DFT results

| crystal | space group | case | functional | result |
|---|---|---|---|---|
| Ag2O3 | Fdd2 | (110) surface, 12.1 Å film | r²SCAN | average nearest-neighbor distance 1.984 Å; distance between the top and bottom atomic planes of the slab 11.11 Å; minimum atomic pair distance r_min 1.948 Å |
| Fe2PVO7 | - | (010) film, about 8 Å thick ({11-20} on the underlying hexagonal axes), with Se for the outermost O | PBEsol | average nearest-neighbor distance 1.737 Å; distance between the outermost atomic planes 8.493 Å; shortest interatomic distance between a substituted site and the remainder of the film 2.354 Å |
| VNi2Zn | P4/mmm | (110) surface, 7.2 Å film | r²SCAN | average nearest-neighbor distance 2.454 Å; distance between the top and bottom atomic planes of the slab 5.792 Å; minimum atomic pair distance r_min 2.423 Å |
| Br5K2Li3(0 1 0) slab | C2/m, no. 12 | d_slab = 8.4 Å | HSE06 | average nearest-neighbor distance 2.641 Å; distance between the top and bottom atomic planes of the slab 7.254 Å; minimum atomic pair distance r_min 2.402 Å |
| C2CuNZr4(11-20) slab | R-3m, no. 166 | d_slab = 6.6 Å | r²SCAN | average nearest-neighbor distance 2.223 Å; distance between the top and bottom atomic planes of the slab 5.068 Å; minimum atomic pair distance r_min 2.118 Å |
| BaGa5 | - | (10-10)-oriented slab, around 8 angstroms thick, outermost gallium swapped out for aluminum | PBEsol | average nearest-neighbor distance 2.769 Å; distance between the outermost atomic planes 6.390 Å; shortest interatomic distance between a substituted site and the remainder of the film 2.602 Å |
| I2PdSe(0 1 0) slab | P-1, no. 2 | d_slab = 6.3 Å | PBEsol | average nearest-neighbor distance 2.539 Å; distance between the top and bottom atomic planes of the slab 5.744 Å; minimum atomic pair distance r_min 2.419 Å |
| FeHf4(1 0 0) slab | I4/m, no. 87 | d_slab = 7.7 Å | r²SCAN | average nearest-neighbor distance 2.646 Å; distance between the top and bottom atomic planes of the slab 6.779 Å; minimum atomic pair distance r_min 2.550 Å |